Calculated properties

the aqueous cleavage of the Sc-O bond of ScF2(H2O)-OSc(OH)2(H2O) (a cluster model of Sc2O3) by H2O2 (keeping its O-O bond), 3 further explicit waters, etchant at 1 mol/L, a path on which the metal first binds the new group; LC-ωPBE-D3(BJ)/SMD//B3LYP-D4 (remark: this method missed its lab check; in ωB97M-V/SMD it lies below a neighboring minimum, so is no barrier from that side; includes the metal's uptake of water; the metal may hold too few waters; forms with a further bridge, which can be much lower, were left out); ΔG of TS2 vs. separated reactants (H transfer, 25 °C): -78.3 kJ/mol; G_rel of the 3rd TS (H transfer, T = 25 °C, zero at separated reactants): -85.6 kJ/mol
(001) facet of SnF4, ligand transfer F* + TiCl4 → Cl* + TiFCl3, which hands Cl to a top Sn atom (originally bonded to 6 F; already with 2 Cl in place of as many F), 1.65 nm² cell; ωB97M-V//r2SCAN+rVV10 (remark: not checked against measurements; a state may be metastable); reaction energy with the surface in its lowest-energy configuration found, separated reactants to separated products: -0.03 eV
alpha-Al2O3 (R-3c), Y on Al's site next to interstitial O, charge +1, spin 1/2, about C1 symmetry, nucleus: O with 1 O at 1.32 Å, 1 Al at 1.79 Å and 1 Y at 2.45 Å, part of the defect and with the most spin; HSE06; oxygen-17 hyperfine interaction tensor eigenvalue closest to zero: 53.1 MHz; ¹⁷O principal hyperfine coupling constant (middle by magnitude): 54.3 MHz; ¹⁷O principal hyperfine coupling constant (largest in magnitude): -226 MHz; A_iso^core(¹⁷O): 77.3 MHz
gallium nitride (P6_3mc), recoiling Ga atom, wurtzite structure, bonded to 4 N, 192-atom cell at 0 K, kicked along [-0.52 1 -0.48 0.13], 41° from pointing at a bonded neighbour, on a line that passes 0.5 Å from the Ga atom 3.2 Å ahead, one trajectory after a recoil of 46.9 eV; r2SCAN molecular dynamics; t(E_pot,max): 114.7 fs; PKA displacement at the potential energy maximum: 2.69 Å; d_min(Ga–Ga) reached in the cell: 1.52 Å; minimum Ga–N distance reached in the cell: 1.51 Å; d_min(N–N) reached in the cell: 1.25 Å
atomic Sn incorporated interstitially in a-C:H ([H] = 36 at.%), charge +1, Fermi level at mid-gap, mean over cells' lowest sites; HSE06 on r2SCAN geometries (remark: not checked against measurements; the glass is a bond-switching model; charge or spin leaves the guest in some cells); solution energy relative to a free Sn atom: -0.09 eV
Pt_2 adsorbed on the (2×1) O/W(110) surface with 0.50 ML O in triply coordinated sites, lowest form found, unreacted with the surface; PBEsol (remark: the same calculation in r2SCAN+rVV10 missed its lab check; rests on an intact structure that is metastable against reacting with the surface; the program warned about an electronic state); binding energy per atom relative to free atoms (positive = bound): 6.10 eV
amorphous multicomponent oxide with In, Ga and Zn cations in a mole ratio of 2:1:3, Zn atom (neighbours O at 1.90, 1.93, 1.98 and 2.43 Å; nearest metal Zn at 2.82 Å; 3.81 Å from the defect) at an O vacancy (charge +2; the missing O was bonded to 2 Ga and 1 Zn; nearest metals Ga at 1.4 Å, Zn at 2.2 Å, Ga at 2.5 Å, Zn at 2.7 Å and Zn at 2.8 Å); LAK on r2SCAN geometries (remark: such values missed their lab check; a learned potential made the glass; includes a lasting rearrangement of the glass); ⁶⁷Zn quadrupolar coupling constant C_Q: 34.1 MHz; EFG asymmetry parameter η: 0.69
diamond (carbon), complex formed by a H interstitial defect and a substitutional As atom, net spin 1 μB at charge +1 and 0 μB at charge 0, in a metastable form at charge 0; HISS (remark: the pair isn't bound at some charges; such values missed their lab check); ΔE_rel at q = +1, initial geometry q = 0: 0.27 eV; Huang–Rhys factor on the q = +1 potential energy surface, starting from the q = 0 structure: 2.6; effective phonon energy at charge +1, +1/0 configuration coordinate: 106 meV; ΔE_rel at q = 0, initial geometry q = +1: 0.31 eV; Huang–Rhys factor on the q = 0 potential energy surface, starting from the q = +1 structure: 3.3; effective phonon energy at charge 0, +1/0 configuration coordinate: 96 meV
Ge-for-Si substitution near the SiO2/Si3N4 interface, 0.9 Å into the amorphous SiO2 from interface 2, at a site bonded to 1 N + 3 O; HSE06 (remark: one site in one model; a metastable level; this method missed its lab check); Franck–Condon (vertical) transition level from charge -1 to 0, above Ev of a-Si3N4: 1.14 eV; Franck-Condon shift in the final state of the -1 → 0 charge transition: 2.19 eV; configuration-coordinate difference ΔQ between the 0 and -1 charge states: 5.3 amu^½ Å
the reaction cyclo[CH(SiI)CHCHCHCH]* → (Cp)* + SiI* on Ni/Si-terminated NiSi(010) (axes b < a < c); harmonic transition-state theory on optB88-vdW//rev-vdW-DF2 (remark: the same calculation in rev-vdW-DF2 missed its lab check on barriers); log10 of the rate constant of the forward reaction in s⁻¹ at 200 °C: 6.9; log10 of the rate constant of the forward reaction in s⁻¹ at 300 °C: 8.1; log10 of the rate constant of the forward reaction in s⁻¹ at 400 °C: 9.0; log10(k_rev/s⁻¹) at 300 °C, per site at unit coverages: 6.2
Y,V-codoped polar orthorhombic HfO2 (Pca2₁) with 6.25% Y and 6.25% V on the cation sites, stress-free, one quasi-random Hf28Y2V2O64 cell, uniform polarization reversal with the polar and spacer layers swapping roles; r2SCAN+rVV10 (remark: not checked against measurements; another path to the same state is lower); ferroelectric switching barrier: 51.7 meV per formula unit
an extra Zn atom in amorphous WO3, charge +2, Fermi level at mid-gap, mean over cells' lowest sites; r2SCAN (remark: not checked against measurements; a learned potential made the glass; the glass settled further in some cells); solution energy referenced to bulk Zn: -4.09 eV; solution energy relative to a free Zn atom: -5.56 eV
saturated AlN(10-10) with one Al–OH bond per topmost Al and one N–H bond per topmost N, band of the Al-O stretch of OH bonded to Al and Hf (one mode per cell) at the reacting site after the step O-H* + HfCl4 → O-HfCl3* + HCl, 0.9 nm² cell; HSE06-D3(BJ) (remark: the product may have lower forms); mean length of the bonds involved in the stretch: 1.771 Å
clean (110) surface of molybdenum, band of the Si-H stretch of SiH bonded to three Mo (one mode per cell) at the reacting site after the step SiH4 → SiH3* + H*, 1.1 nm² cell; PBEsol (remark: the product may have lower forms); mean length of the bonds involved in the stretch: 1.500 Å
luzonite AlAs4Ga3 (P-43m), Pd interstitial defect, an ordered alloy; r2SCAN (remark: the spin is unsure; a lower state may be missing); number of unpaired electrons (q = +1): 1; number of unpaired electrons (q = 0): 0.0; on-site magnetic moment of Pd in the +1 charge state, integrated over the PAW sphere: 0.36 μ_B
clean (111) surface of iridium, band of the antisymmetric deformation of CH3 bonded to Ir (2 modes per cell) at the reacting site before the step Me* → CH2* + H* (earlier: Me is adsorbed alone), 1.0 nm² cell; rev-vdW-DF2 (remark: such values missed their lab check in r2SCAN+rVV10); intensity-weighted band centre (harmonic): 1379 cm^-1